DFT results

Within HSE06 on r2SCAN geometries, an In atom (bonded to 6 O; 3.63 Å from the defect) at an O vacancy holding one H (charge -1; as H on metal; the missing O was bonded to 3 In and 1 Zn; nearest metals In at 2.1 Å, Zn at 2.3 Å, In at 2.5 Å, In at 2.8 Å and Ga at 3.0 Å) in amorphous form of InGaZnO<sub>4</sub> (remark: such values missed their lab check, which had only other elements; a learned potential made the glass; it may ionize in a larger cell; metals trap two of the electrons, and in HSE06 such forms are almost never as stable as charge +1; includes a lasting rearrangement of the glass) is found to have a ¹¹⁵In nuclear quadrupole coupling constant (C_Q) of 233 MHz.